Computed values

According to r²SCAN, Sc4InC2S [P-6m2] has a shortest Sc–C distance of 2.30 Å, a shortest Sc–S distance of 2.64 Å and a shortest Sc–In distance of 3.26 Å.